Computed values

| Crystal | System | Functional | Remark | Result |
|---|---|---|---|---|
| amorphous form of InGaZnO4 | In atom (bonded to 5 O; to 6 O without the defect; 2.52 Å from the defect) at an O vacancy holding two H (charge +2; as one H on metal and a hydroxyl; the missing O was bonded to 2 In, 1 Ga and 1 Zn; nearest metals Ga at 2.0 Å, In at 2.2 Å, Zn at 2.5 Å, In at 2.5 Å and Zn at 3.2 Å) | LAK on r2SCAN geometries | such values missed their lab check, which had only other elements; a learned potential made the glass | ¹¹⁵In quadrupole coupling C_Q (eQV_zz/h) 242 MHz |
| amorphous In-Ga-Zn-O (In:Ga:Zn = 4:1:1) | In atom (bonded to 5 O; to 6 O without the defect; 3.75 Å from the defect) at interstitial H (charge -1; as H on metal; nearest metals In at 1.8 Å, In at 1.9 Å, Zn at 3.1 Å, In at 3.3 Å and Ga at 3.3 Å) | LAK on r2SCAN geometries | such values missed their lab check, which had only other elements; a learned potential made the glass; usually not the lowest form at this charge; the sign means little, as η is near 1 | ¹¹⁵In quadrupole coupling C_Q (eQV_zz/h) 196 MHz |
| amorphous form of In2O3 | In atom (bonded to 5 O at 2.08 to 2.35 Å), defect-free, quenched sample 3 | r2SCAN with semicore states | such values missed their lab check, which had only other elements; a learned potential made the glass | ¹¹⁵In quadrupole coupling C_Q (eQV_zz/h) -218 MHz |
| amorphous In-Ga oxide (In:Ga = 3:1) | In atom (with a share of the trapped electrons; neighbours O at 2.16, 2.26, 2.29 and 2.44 Å; nearest metal Ga at 2.71 Å; 1.89 Å from the defect) at an O vacancy (charge 0; the missing O was bonded to 1 In and 2 Ga; nearest metals Ga at 1.5 Å, In at 1.9 Å, Ga at 2.4 Å, Ga at 2.7 Å and Ga at 3.5 Å) | r²SCAN | such values missed their lab check, which had only other elements; a learned potential made the glass | ¹¹⁵In quadrupole coupling C_Q (eQV_zz/h) -236 MHz; EFG asymmetry parameter η 0.87 |
| amorphous In-Ga-Zn-O (In:Ga:Zn = 5:1:3) | In atom (bonded to 5 O at 2.04 to 2.16 Å), defect-free, quenched sample 2 | r2SCAN with semicore states | such values missed their lab check, which had only other elements; a learned potential made the glass | ¹¹⁵In quadrupole coupling C_Q (eQV_zz/h) 147 MHz |
| amorphous In-Ga-Zn-O (In:Ga:Zn = 10:1:1) | In atom (bonded to 6 O at 2.09 to 2.25 Å), defect-free, quenched sample 2 | LAK on r2SCAN geometries | such values missed their lab check, which had only other elements; a learned potential made the glass | ¹¹⁵In quadrupole coupling C_Q (eQV_zz/h) 133 MHz |